[r²SCAN+U] Cs2Fe2P3O8F7 (Aea2, #41) (remark: has imaginary modes): phonon ω_min (imaginary modes negative) = -42 cm⁻¹, phonon cut-off frequency ν_max = 1311 cm⁻¹, highest long-wavelength LO phonon frequency ω_LO = 1311 cm⁻¹
[DFT (r2SCAN)] ZrNb(PO4)3 (R3c, #161): α_e = 5.41, electron polaron binding energy = 518 meV, Fröhlich polaron coupling constant for holes = 8.16, effective longitudinal optical phonon frequency = 88 meV